DFT results

HISS run on trigonal Nb₂TeSe₃ (space group P3m1, trigonal) finished: computed E_gap = 0.0 eV
SevenNet-0 (machine-learned potential) run on CaY2InO (space group P4/mmm) finished: bulk elastic modulus = 71 GPa